Calculations on CaGeF4 (space group Amm2) with hybrid DFT (HSE06) yield a computed smallest direct gap of 6.084 eV.
With r²SCAN+rVV10, we obtain for TiCu3 (space group Pm-3m) a volume of 13 Å³ per atom.